amorphous Al2O3 on amorphous InGaZnO4, Al atom (bonded to 5 O at 1.83 to 1.93 Å and 1 F at 2.08 Å; bonded to the added F; 1.2 Å into the amorphous Al2O3 from the interface) at W on Ga's site with added F (charge +2; at the interface) in a stack
functional: HSE06 hybrid DFT
remark: one small model of the interface; includes a wider rearrangement of the stack; atoms move off their sites
IAO-derived net atomic charge q(Al) in the ground state: 1.30 e

amorphous Al2O3 on an amorphous SiO2 substrate, Al atom (bonded to 3 O at 1.74 to 1.82 Å and 2 Al at 2.54 to 2.84 Å; 1.5 Å from the defect's centre; 4.3 Å into the amorphous Al2O3 from the interface) at an O vacancy (charge 0; 3.7 Å into the amorphous Al2O3 from the interface) in a stack
functional: HSE06 hybrid DFT
remark: one small model of the interface
IAO-derived net atomic charge q(Al) in the ground state: 0.93 e

Al2O3 on As-terminated GaAs(001), Al atom (bonded to 4 O at 1.79 to 1.91 Å and 1 Cl at 2.32 Å; bonded to the added Cl; 2.1 Å into the amorphous Al2O3 from the interface) at an As dangling bond (backed by two Ga) with added Cl (charge 0; 0.5 Å into the GaAs from the interface) in a stack
functional: HSE06 hybrid DFT
remark: one small model of the interface; the passivant doesn't stay bonded at the defect; the defect has rebonded away from its first site
IAO-derived net atomic charge q(Al) in the ground state: 1.21 e

Al2O3/In0.5Ga0.5As(110), Al atom (bonded to 1 F at 1.74 Å and 4 O at 1.82 to 1.89 Å; bonded to the added F; 2.4 Å into the amorphous Al2O3 from the interface) at an As dangling bond (backed by two Ga and one In) with added F (charge 0; 0.3 Å into the amorphous Al2O3 from the interface) in a stack
functional: HSE06 hybrid DFT
remark: one small model of the interface; the alloy is an ordered stand-in; the passivant doesn't stay bonded at the defect; the defect has rebonded away from its first site
IAO-derived net atomic charge q(Al) in the ground state: 1.36 e

o-Hf0.5Zr0.5O2(100) on a-SiO2, added Al atom (bonded to 5 O at 1.81 to 1.87 Å; 1.9 Å into the orthorhombic Hf0.5Zr0.5O2 from the interface) at an O vacancy with 2 Al in place of Zr and Hf beside it (charge 0; 1.2 Å into the orthorhombic Hf0.5Zr0.5O2 from the interface) in a stack
functional: HSE06 hybrid DFT
remark: one small model of the interface; the alloy is an ordered stand-in
IAO-derived net atomic charge q(Al) in the ground state: 1.23 e

amorphous HfO2 on an amorphous In2O3 substrate, added Al atom (bonded to 5 O at 1.80 to 2.05 Å; 3.1 Å into the amorphous In2O3 from the interface) at Al on In's site with added H (charge +1; 3.5 Å into the amorphous In2O3 from the interface) in a stack
functional: HSE06 hybrid DFT
remark: one small model of the interface; includes a wider rearrangement of the stack
IAO-derived net atomic charge q(Al) in the ground state: 1.23 e